Computed values

We ran r²SCAN+rVV10 on one CH4 molecule in densified amorphous SiO2 (at one cell's bottleneck, in a ring of 9 Si and 9 O atoms, centred 2.17 Å from the nearest atom of the undisturbed glass, closest contact H to O 2.05 Å) (remark: not checked against measurements; the glass is a bond-switching model) and found that its energy barrier for permeation from the gas phase to the highest saddle point on the most favourable path through the glass is 2.59 eV, its diffusion activation energy E_D (maximum along the most favourable pathway through the glass, measured from the most stable site) is 2.47 eV and its ΔZPE (permeation barrier) is 0.20 eV.
We ran DD-PBE0 on substitutional Cl at the O site in amorphous InGaZnO4 (at an O site originally bonded to Ga at 1.89 Å, Ga at 1.89 Å, In at 2.20 Å) (remark: a learned potential made the glass; not checked against measurements; one site in one model) and found that its trap depth E_c − E_t (+1/-1) is -0.39 eV.
When a Se substitutional complexed with a Se substitutional (Se_Si–Se_Si) in diamond cubic Si (net spin 1 μB at charge +1 and 0 μB at charge 0) is calculated with HSE06 hybrid DFT (remark: depends on the cell's size; such values missed their lab check), the Franck–Condon shift d_FC in charge state +1, from the geometry of charge state 0 is 0.02 eV, the Huang-Rhys parameter for charge state +1, from the relaxed geometry of charge state 0 is 0.65, the effective phonon energy ħΩ in charge state +1, along the +1/0 configuration coordinate is 24 meV, the Franck–Condon shift d_FC in charge state 0, from the geometry of charge state +1 is 0.01 eV, the Huang-Rhys parameter for charge state 0, from the relaxed geometry of charge state +1 is 0.63 and the effective phonon energy ħΩ in charge state 0, along the +1/0 configuration coordinate is 23 meV.
When the CsCl-type RuAl(110) / C (7.9 atoms/nm²) / CsCl-type RuAl(110) stack (listed from the bottom up, close-packed rows parallel) is calculated with LAK + Landauer transport (remark: the same calculation in r2SCAN missed its lab check on sharp joins of pure metals; an idealized interface; a lower structure may exist), the ASR (area-specific resistance) is 1.78 fΩ m², the average reflection probability R is 70.7 % and the Landauer G/A is 0.3970 ×10¹⁵ S/m².
When splitting of CHOH* into co-products CH* and OH* on the (10-11) face of ruthenium is calculated with RPBE//rev-vdW-DF2 (remark: not checked against measurements), the reaction energy at infinite separation of the adsorbed species is -1.56 eV.
We ran r²SCAN+rVV10 on a surface O atom (bonded to 3 Al; accepting an H bond from O; 2.9 Å below the adsorbate-free surface's top heavy atom) beside intact adsorbed AlMe3 on amorphous Al2O3 with 7.2 OH per nm² (coverage 0.90 per nm²) (remark: one small patch, and a learned potential made the glass; the surface is metastable, as it has a lower form; at best metastable, as a reacted form is lower; a bond of the surface opens) and found that its length of the shortest oxygen–aluminum bond is 1.79 angstrom, its longest O–Al bond length is 1.94 angstrom and its accepted H-bond length (H···acceptor, O donor) is 1.63 angstrom.
We ran r²SCAN on r²SCAN+rVV10 geometries on Pmn21-HfO2 (polar orthorhombic) as a freestanding (010) slab 5 cation layers thick (indexed on a 3.4 × 5.1 × 3.8 Å cell, bare) (remark: not checked against measurements) and found that its specific surface energy (mean of both faces) is 1.60 J m-2, its E − E(bulk monoclinic P21/c) is 639.1 meV per cation, its energy of the parent bulk crystal relative to the bulk monoclinic (P21/c) phase is 125.0 meV per cation and its magnitude of the vacuum-level step across the film is 0.67 eV.
When o-HfO2 (Pca2₁, polar) with 3.12% of O sites vacant and uncompensated ((001) film at +2% biaxial strain, Hf32O62 cell, single domain, axis 1 the long one and 3 along the polarization as counted from fluorite) is calculated with DFT (PBEsol) (remark: not checked against measurements), the elastic constant C11 is 288 GPa, the elastic constant C22 is 359 GPa, the elastic constant C33 is 321 GPa, the elastic constant C23 is 105 GPa, the elastic constant C13 is 80 GPa and the elastic constant C12 is 94 GPa.
We ran HSE06 hybrid DFT on Pca2_1 Hf0.5Zr0.5O2:(Al,Ga) with 3.12% Al and 3.12% Ga on the cation sublattice and 1.56% charge-compensating V_O on the O sublattice (stress-free, one quasi-random Hf15Zr15AlGaO63 cell, single domain, axis 1 the long one and 3 along the polarization as counted from fluorite) (remark: not checked against measurements) and found that its elastic constant C44 is 74 GPa, its elastic constant C55 is 58 GPa and its elastic constant C66 is 96 GPa.
When Rh-Si divacancy in Rh2Si [Pnma] is calculated with DFT (PBEsol) (remark: the same calculation in r2SCAN missed its lab check on diffusion in compounds; a lower path may exist), the activation energy for migration along [100] is 1.27 eV, the total activation enthalpy of diffusion along [100], ΔH_f + ΔH_m, at stoichiometry and 300 °C is 4.41 eV, the migration barrier along b is 1.13 eV, the E_f + E_m for diffusion along [010], stoichiometric crystal at 300 °C is 4.28 eV, the migration energy along b, referenced to the lowest-energy metastable state on the migration path is 1.09 eV and the activation energy for migration along [001] is 1.27 eV.
We ran ωB97M-V/SMD//B3LYP-D4 with no outer waters on the [VO2(C2H3O2)(OH)]⁻ anion in water (tetrahedral, singlet, ligand bound by 1 carboxyl O; ligand, in any protonation state: acetate) and found that its E_HOMO is -10.406 eV, its ε_LUMO (orbital may be diffuse) is 0.532 eV, its implicit-solvent free energy of solvation is -272.3 kJ/mol and its dipole moment relative to the centre of mass is 8.33 D.
We ran RPBE on the 59° (-9 3 4)/(7 -1 -16) asymmetric grain boundary in C11b MoSi2 (remark: not checked against measurements) and found that its grain boundary energy (γ_gb) is 2.1 J m-2.